DFT results

## LiH (lithium hydride) [Fm3̄m]
DFT (PBE) results
unit-cell parameter a: 3.998 Å
crystal density: 0.826 g/cc
⟨dNN⟩: 1.999 Å
shortest interatomic contact: 1.999 Å
experiment: a = 4.08 Å (NaCl type, 298 K), density = 0.78 g/cm³ (288 to 293 K)

## Nb₂CP MAX phase, Ta substituting for Nb, site fraction 1/16
rSCAN results
remark: doubtful: it includes the strain energy of another functional's geometry
energy of substitution: -0.02 eV

## Sn2GeZnO4 [Pm], sheet, 2 layers
HSE06@PBE results
computed bandgap: 1.85 eV

## In₂GaAl₅N₈ (indium gallium aluminum nitride) [P3m1]
HSE06@PBE results
computed widest band gap in the vicinity of the Fermi level: 2.009 eV
computed occupied-unoccupied gap: 2.009 eV

## ScGaN₂ (scandium gallium nitride) [P3m1], neutral vacant N site (next to 3 Ga and 1 Sc), 36-atom supercell, referenced to the pure elements
DFT (PBEsol) results
defect formation enthalpy ΔHf: 3.25 eV

## SrAlGe (strontium aluminum germanide) [P6̄m2], (112̄0)-oriented surface, thickness t = 6.4 Å
r2SCAN meta-GGA results
remark: doubtful
work function φ: 3.52 eV

## Co3NiSi8 [Cmmm], neutral Si vacancy (next to 2 Co and 2 Ni), 24-atom cell, from the pure elements
r2SCAN meta-GGA results
defect formation enthalpy ΔHf: 2.54 eV

## TaVTe4Se4 [P2]
DFT (PBE) results
E_form: -0.34 eV/atom

## B2NAs [C2/m], (010) surface, 6.6 Å film
r2SCAN meta-GGA results
electron affinity (EA): 4.79 eV

## 4H-SiC [P63mc], B substituting for C (site 1 of 2), 1 in 16
PET-OMAD-S+D3(BJ) (machine-learned potential) results
energy of substitution: 2.08 eV

## Hf1 O16 Si6 Ti1 [C2]
MACE-MPA-0 (machine-learned potential) results
cell volume per atom: 17.0 Å3/atom

## alpha-thorium orthosilicate(110) surface, thickness t = 12.6 Å
r²SCAN+SOC results
computed bandgap: 4.75 eV

## MnP-type NiSi [Pnma], (001) surface, 13.8 Å film
DFT (PBE) results
density of states within about 0.2 eV of the Fermi energy: 0.402 states/eV per atom

## AlSb [P3m1], neutral H interstitial, under +0.8% of biaxial strain in the (0001) plane, 36-atom cell, Al-rich
DFT-LDA results
remark: doubtful: it includes the strain energy of another functional's geometry
defect formation enthalpy ΔHf: 1.15 eV

## Bi2O2S [I4/mmm], (100) surface, 3.8 Å film
SCAN results
remark: doubtful: it includes the strain energy of another functional's geometry
γ_surf: 0.43 J m⁻²

## wolframite-type magnesium tungsten oxide(010) surface, thickness t = 5.8 Å
r2SCAN meta-GGA results
γ_surf: 0.64 J m⁻²